Computed values

tetragonal SrPd₄Ag₈ [I4/mmm]; r2SCAN; imaginary part of the dielectric constant due to interband transitions at 3 eV 8.6; imaginary part of the dielectric constant due to interband transitions at 5 eV 3.7
rhombohedral ordered Ba₀.₂₅Sr₀.₅Ca₀.₂₅In [R-3m]; r2SCAN; ΔEf -0.52 eV/atom
tetragonal Sc₂Cu₄As₅ [I4/mmm]; r2SCAN; As 4p electron count per atom (filled states) 3.9; barycentre of the filled part of the As 4p band referenced to the Fermi energy -3.65 eV
Bi3AlS6 [Cmc21]; r2SCAN+rVV10; me* along a 0.31 m_0; electron effective mass along b 0.38 m_0; electron effective mass along the c axis 1.0 m_0
monoclinic ZrRh₂ [C2/m]; r2SCAN; imaginary part of the dielectric constant due to interband transitions at 3 eV 22; imaginary part of the dielectric constant due to interband transitions at 5 eV 14
tetragonal MnNi₃Ga₂ [P4/mmm]; r2SCAN; average atomic basin volume of manganese from Bader analysis 10.9 Å³; average atomic basin volume of nickel from Bader analysis 12.5 Å³; average atomic basin volume of gallium from Bader analysis 12.0 Å³
orthorhombic TlCeFeS₃ [Cmcm]; HSE06; theoretical direct band gap 1.16 eV
trigonal TlAgMnCl₆ [P312]; r2SCAN+U+rVV10; me* 0.31 m_0
monoclinic C₅H₈BrCuF₂NO₂ [P2₁/m]; r2SCAN+rVV10; dE_g/dP 29.0 meV/GPa; theoretical hydrostatic deformation potential of the gap (dE_g/dlnV) -0.68 eV; theoretical direct band gap deformation potential ∂Eg,dir/∂ln V -0.78 eV; logarithmic volume derivative of the magnetic moment -0.05; modulus of hydrostatic compression 23.5 GPa
orthorhombic Ba₃Ga₂Ge₂ [Immm]; r2SCAN; NN Ga–Ga separation 2.47 Å; NN Ga–Ge separation 2.59 Å; NN Ba–Ga separation 3.48 Å; NN Ba–Ge separation 3.48 Å
monoclinic Sr₄ScMoO₈ [P2/m]; r2SCAN+U; logarithmic volume derivative of the magnetic moment 0.18; modulus of hydrostatic compression 130 GPa
cubic WAl₁₂ [Im-3]; r2SCAN; W 5d electron count per atom (filled states) 5.6; barycentre of the filled part of the W 5d band referenced to the Fermi energy -2.30 eV; Al 3p electron count per atom (filled states) 2.1; barycentre of the filled part of the Al 3p band referenced to the Fermi energy -3.90 eV
monoclinic C₅H₅Cl₂CuNO [P2₁/c]; r2SCAN+rVV10; average on-site plus induced spin moment μs per Cu 1 μB
La4RuRh2 [C2/m]; r2SCAN; volume-normalised absorption cross-section of a small spherical particle in water over 400–700 nm 11 μm²/μm³; volume-normalised absorption cross-section of a small spherical particle in water over 700–1350 nm 4.3 μm²/μm³
Ba2ScNpS6 [P21/c]; r2SCAN+rVV10; m*_DOS (electrons) 4.2 m_0; conduction-band effective DOS at 300 K 2.1e+20 per cm³; energy offset of the next same-spin conduction band 0.00 eV; hole effective mass mh* 8.7 m_0; valence-band density-of-states effective mass 6.0 m_0; effective density of states in the valence band at 300 K 3.7e+20 per cm³
tetragonal CeEuOS₂ [P4/nmm]; HSE06; theoretical band gap 0.00 eV